Calculated properties

In2Al2P3Sb [Pm] by LDA => lowest optical phonon frequency at Γ (imaginary shown as negative) 22.66 1/cm
CsInS2 [I4/mcm] by r2SCAN => static relative permittivity 8